Simulation summary

BaLa2PdO5 [P4/mbm] / GGA-PBE / ΔHf -2.6 eV atom⁻¹
BaPb2BrF5 [P4/nmm] / r²SCAN / theoretical density 6.99 g/cm3 / decomposition energy ΔEd (compound minus competing phases) -27 meV per atom / cohesive energy (E_coh) 4.39 eV atom⁻¹